First-principles data

crystal, system, method, result
gaseous [CuEt]2, -, PBE0-D3(BJ), dipole moment 0.00 D; HOMO energy -5.24 eV; calculated HOMO-LUMO gap 4.75 eV; zero-point energy 334.7 kJ/mol; standard entropy at 298 K 397 J/(mol K); harmonic wavenumber of the strongest infrared band 3051 cm-1
gaseous Zr(C9H18N2O)2 (C9H18N2O has SMILES CC1(C)C[N-]CCOCC[N-]C1), "from the crystal with space group P21/c, 4 formula units per primitive cell", rev-vdW-DF2, dipole moment 2.44 D; mean Zr-N bond length 2.102 Å; mean Zr-O bond length 2.550 Å
gaseous RuH2(PF3)3, name: dihydridotris(trifluorophosphine)ruthenium, ωB97M-V without VV10//ωB97X-D3(BJ), dipole moment 1.03 D
isolated neutral Ne–Pd diatomic system, "lowest-lying state found, taken as positive with the positive pole at Pd", scalar-relativistic r²SCAN, dipole moment (0.5 Å apart) 1.16 D; dipole moment (0.6 Å apart) -0.25 D; dipole moment (0.7 Å apart) -1.89 D; dipole moment (0.8 Å apart) -2.91 D; dipole moment (0.9 Å apart) -3.50 D; dipole moment (1 Å apart) -3.48 D
gaseous GaH2(SiMe3), -, PBE0-D3(BJ), dipole moment 1.34 D; HOMO energy -6.84 eV; calculated HOMO-LUMO gap 5.02 eV; zero-point energy 325.2 kJ/mol; standard entropy at 298 K 415 J/(mol K); harmonic wavenumber of the strongest infrared band 1921 cm-1
gaseous Se(OEt)2, name: diethoxoselenium, ωB97M-V without VV10//ωB97X-D3(BJ), dipole moment 0.77 D
gaseous Ta(OH)3, name: trihydroxotantalum, ωB97M-V without VV10//ωB97X-D3(BJ), dipole moment 0.01 D
gaseous W(NEtMe)5, -, PBE0-D3(BJ), dipole moment 1.60 D; HOMO energy -3.79 eV; calculated HOMO-LUMO gap 2.90 eV; zero-point energy 1453.3 kJ/mol; standard entropy at 298 K 794 J/(mol K); harmonic wavenumber of the strongest infrared band 1017 cm-1